DFT results

We ran r2SCAN+rVV10 on the etch step *Al + *OH + HCl(g) → *Al-Cl + H2O(g) (HCl turning OH into H2O) on hydroxylated Al2O3(0001) facet (alpha phase, bridge-site OH at 15.3 per nm²) (1.37 nm^2 surface supercell) and found that its length of the new Al-Cl bond in the product is 2.43 Å.
We ran r2SCAN+rVV10 on the etch step *AlF + *NH + HCl(g) → *AlF-Cl + *NH-H (HCl splitting its H-Cl bond over AlF and NH) on F/H-terminated AlN(10-10) (one F per surface Al, one H per surface N) (supercell cross-section 0.93 nm²) and found that its length of the new Al-Cl bond in the product is 2.20 Å and its length of the new N-H bond in the product is 1.03 Å.